Simulation summary

## Zr2Ta3Ge4 (P2_1/c, no. 14)
MACE-MPA-0 (machine-learned potential) results
enthalpy of formation: -0.62 eV atom⁻¹

## NaAgCdSe2 (P3m1, no. 156)
rMS-RPBEl results
remark: doubtful: it includes the strain energy of another functional's geometry
enthalpy of formation: -0.55 eV atom⁻¹

## In2Se (P-3m1, no. 164)
PET-MAD-S 1.6 (machine-learned potential) results
enthalpy of formation: -0.40 eV atom⁻¹

## Sr2BiF2 (I4/mmm, no. 139)
rev-vdW-DF2 results
remark: doubtful: it includes the strain energy of another functional's geometry
enthalpy of formation: -2.82 eV atom⁻¹